Computed values

## MoN (#62), He_i center, most favorable position, He surrounded by 4 N and 3 Mo atoms
DFT-r2SCAN results
shortest helium-nitrogen distance: 1.92 Å
shortest helium-molybdenum distance: 1.98 Å
distance from He to the nearest ideal N lattice site: 1.79 Å